Simulation summary

the gas-phase oxidative addition PtCl2(CO) + H2 → PtH2Cl2(CO) / ωB97X-D3(BJ) (remark: a species has a lower, rearranged form) / Hirshfeld charge on Pt in the product: 0.40 e
the gas-phase insertion Pt(CH3)2(cod) + SiH2 → Pt(SiH2CH3)(CH3)(cod), cod: 1,5-cyclooctadiene / ωB97X-D3(BJ) / Hirshfeld charge on Pt in the product: 0.24 e / Hirshfeld charge on Si in the product: 0.15 e
gas-phase oxidative-addition pathway from PtCl2(CO) + HI to PtHCl2I(CO) / ωB97X-D3(BJ) (remark: a species has a lower, rearranged form) / Hirshfeld charge on Pt in the product: 0.43 e
gas-phase oxidative-addition pathway from Pt(CH3)2(CO)2 + HCl to PtH(CH3)2Cl(CO)2 / ωB97X-D3(BJ) (remark: the path may end in a higher isomer of the product) / Hirshfeld charge on Pt in the product: 0.42 e